DFT results

- In2O3 in the amorphous phase, In atom (bonded to 6 O; 2.53 Å from the defect) at an O vacancy (charge +2; the missing O was bonded to 4 In; nearest metals In at 2.4 Å, In at 2.4 Å, In at 2.4 Å, In at 2.5 Å and In at 3.1 Å): DFT (r2SCAN) (remark: such values missed their lab check, which had only other elements; a learned potential made the glass) quadrupole coupling C_Q of ¹¹⁵In 185 MHz, field-gradient asymmetry η 0.25
- amorphous In-Zn oxide (In:Zn = 1:5), In atom (bonded to 5 O at 2.10 to 2.19 Å), defect-free, quenched sample 4: HSE06 on r²SCAN geometries (remark: such values missed their lab check, which had only other elements; a learned potential made the glass) quadrupole coupling C_Q of ¹¹⁵In 133 MHz
- amorphous multicomponent oxide with In, Ga and Zn cations in a mole ratio of 5:1:6, In atom (with a share of the trapped electrons; neighbours O at 2.08, 2.16 and 2.55 Å; nearest metal Zn at 2.50 Å; 3.32 Å from the defect) at an O vacancy holding one H (charge -1; as H on metal; the missing O was bonded to 3 In and 1 Zn; nearest metals Zn at 1.7 Å, In at 1.9 Å, In at 2.7 Å, Zn at 3.1 Å and In at 3.2 Å): HSE06 on r²SCAN geometries (remark: such values missed their lab check, which had only other elements; a learned potential made the glass; metals trap two of the electrons, and in HSE06 such forms are almost never as stable as charge +1) quadrupole coupling C_Q of ¹¹⁵In -594 MHz, field-gradient asymmetry η 0.58
- amorphous In-Ga-Zn oxide (In:Ga:Zn = 3:2:1), In atom (bonded to 6 O; 3.88 Å from the defect) at an O vacancy with one H 2.3 Å away (charge -1; as H on metal; the missing O was bonded to 2 In and 2 Ga; the metals nearest to the vacant site are In at 1.8 Å, Ga at 2.2 Å, In at 2.4 Å, Ga at 2.4 Å and In at 2.8 Å): HSE06 on r²SCAN geometries (remark: such values missed their lab check, which had only other elements; a learned potential made the glass; metals trap two of the electrons, and in HSE06 such forms are almost never as stable as charge +1) quadrupole coupling C_Q of ¹¹⁵In 262 MHz
- amorphous In-Ga-Zn oxide (In:Ga:Zn = 10:1:1), In atom (bonded to 5 O; 3.20 Å from the defect) at an O vacancy with one H 2.5 Å away (charge -1; as H on metal; the missing O was bonded to 2 In and 1 Ga; the metals nearest to the vacant site are In at 1.4 Å, Ga at 1.6 Å, In at 2.2 Å, In at 3.2 Å and In at 3.5 Å): LAK on r²SCAN geometries (remark: such values missed their lab check, which had only other elements; a learned potential made the glass; metals trap two of the electrons, and in HSE06 such forms are almost never as stable as charge +1) quadrupole coupling C_Q of ¹¹⁵In -241 MHz
- amorphous multicomponent oxide with In, Ga and Zn cations in a mole ratio of 2:1:2, In atom (bonded to 5 O; 3.89 Å from the defect) at an O vacancy (charge 0; the missing O was bonded to 2 In and 1 Ga; nearest metals In at 1.5 Å, In at 2.0 Å, Ga at 2.1 Å, Ga at 3.2 Å and Zn at 3.4 Å): LAK on r²SCAN geometries (remark: such values missed their lab check, which had only other elements; a learned potential made the glass) quadrupole coupling C_Q of ¹¹⁵In -193 MHz
- amorphous In-Zn oxide (In:Zn = 1:2), In atom (bonded to 5 O at 2.07 to 2.28 Å) (the higher in coupling of 2 such), defect-free, quenched sample 6: DFT (r2SCAN) (remark: such values missed their lab check, which had only other elements; a learned potential made the glass; the sign means little, as η is near 1) quadrupole coupling C_Q of ¹¹⁵In 282 MHz, field-gradient asymmetry η 0.92
- amorphous In-Ga-O with In:Ga = 2:1, In atom (bonded to 5 O; to 6 O without the defect; 2.14 Å from the defect) at an O vacancy (charge +2; the missing O was bonded to 3 In and 1 Ga; nearest metals Ga at 1.8 Å, In at 2.1 Å, In at 2.1 Å, In at 2.6 Å and Ga at 3.8 Å): LAK on r²SCAN geometries (remark: such values missed their lab check, which had only other elements; a learned potential made the glass; includes a lasting rearrangement of the glass) quadrupole coupling C_Q of ¹¹⁵In -171 MHz
- amorphous InGaZnO4 quenched at 270 K/ps, In atom (bonded to 5 O; 3.35 Å from the defect) (the lower in coupling of 2 such) at an O vacancy with one H 4.6 Å away (charge +1; as H on metal; the missing O was bonded to 1 In and 3 Zn; the metals nearest to the vacant site are Zn at 1.9 Å, Zn at 2.3 Å, In at 2.6 Å, Zn at 2.9 Å and Ga at 3.2 Å): DFT (r2SCAN) (remark: such values missed their lab check, which had only other elements; a learned potential made the glass; includes a lasting rearrangement of the glass) quadrupole coupling C_Q of ¹¹⁵In -157 MHz, field-gradient asymmetry η 0.89
- amorphous multicomponent oxide with In, Ga and Zn cations in a mole ratio of 3:1:1, In atom (bonded to 5 O at 2.14 to 2.20 Å), melt-quench model no. 5, without defects: HSE06 on r²SCAN geometries (remark: such values missed their lab check, which had only other elements; a learned potential made the glass) quadrupole coupling C_Q of ¹¹⁵In 216 MHz
- amorphous In-Zn-O with In:Zn = 2:1, In atom (bonded to 5 O; 3.28 Å from the defect) at interstitial H (charge +1; as a hydroxyl; nearest metals Zn at 2.4 Å, In at 2.5 Å, Zn at 2.5 Å, In at 2.9 Å and Zn at 3.1 Å): LAK on r²SCAN geometries (remark: such values missed their lab check, which had only other elements; a learned potential made the glass) quadrupole coupling C_Q of ¹¹⁵In 148 MHz
- amorphous multicomponent oxide with In, Ga and Zn cations in a mole ratio of 1:2:1, In atom (bonded to 6 O; 3.60 Å from the defect) at interstitial H (charge -1; as H on metal; nearest metals In at 1.7 Å, Ga at 2.5 Å, Ga at 3.1 Å, Ga at 3.1 Å and In at 3.2 Å): DFT (r2SCAN) (remark: such values missed their lab check, which had only other elements; a learned potential made the glass; usually not the lowest form at this charge) quadrupole coupling C_Q of ¹¹⁵In 245 MHz, field-gradient asymmetry η 0.58